DFT (PBE) predicts that ScInCd2Al2O8 (space group #6) has a ΔE_mix vs. R3m ScCdAlO4 and R3m InCdAlO4 of 11.33 meV per atom.